First-principles data

compound; symmetry; theory; calculated band gap Eg [eV]
C17H15CuNO4; P-1; DFT-HSE06; 3.34